At the DFT (r2SCAN) level, the intermetallic LaPtGa3(100) surface (I4mm, #107) (6.5-Å-thick slab) shows a density of states within about 0.2 eV of the Fermi level of 0.627 states/eV per atom. At the SevenNet-0 (machine-learned potential) level, the (10-10) surface plane of scandium manganese aluminum silicide Sc3MnAl3Si2 (P-62m, #189) (22.8-Å-thick slab) (remark: not the ground state) shows a surface energy of 1.40 J/m2. At the hybrid DFT (HSE06) level, the intermetallic PtNiCu3(110) surface (Imm2, #44) (4.2-Å-thick slab) shows a density of states within about 0.2 eV of the Fermi level of 0.353 states/eV per atom. At the DFT (r2SCAN) level, the titanium palladium telluride TiPd9Te2 (P4/mmm, #123) shows a density of states within about 0.4 eV of the Fermi level of 0.697 states/eV per atom. According to rVV10, BiSb2GaSe6 (Cm) has a mean electron mass of 0.28 m_e. At the r2SCAN+D3(BJ) level, substitutional Rb on the Cs site in Cs2VCl4Br2 (I4/mmm, #139) (1 out of 8) shows a density of states within about 0.4 eV of the Fermi level of 0.163 states/eV per atom, a spin polarisation near the Fermi level of 98.23 %, a net spin moment of the cell of 4 μB and a largest spin moment on one atom of 1.006 μB. At the hybrid DFT (HSE06) level, substitutional Zr on the Hf site (site 2 of 2) in hafnium titanium nitride Hf3TiN4 (Cmmm, #65) (8.33% Zr-doped) shows a density of states within about 0.4 eV of the Fermi level of 0.287 states/eV per atom. According to DFT (r2SCAN), a film with its surfaces parallel to the (110) planes of intermetallic BaSrIn (~14 Å thick, outermost Ba replaced by Na) has a density of states within about 0.2 eV of the Fermi level of 1.307 states/eV per atom.